DFT results

Within r²SCAN, phosphorus on Al sites in the IrAl(110) / Ta-terminated WC-type TaN(0001) coincidence interface (area per solute 1.14 nm², supercell with 9:16 surface cells, rotation angle 5.9°, in-plane strains in TaN of -0.4% and -4.2%) (remark: not checked against measurements; an idealized interface, with no sites tried inside the TaN) is found to have a segregation energy from a substitutional site in bulk IrAl (negative if bound) (most stable site) of -2.25 eV.
Mo substituting for Al at the Σ5 (310)[001] symmetric tilt grain boundary in CsCl-type IrAl (substituting on the most open Al site, one solute atom per 0.85 nm²) was studied in r²SCAN (remark: not checked against measurements), where its segregation energy from a substitutional site in bulk IrAl (negative if bound) equals -1.83 eV.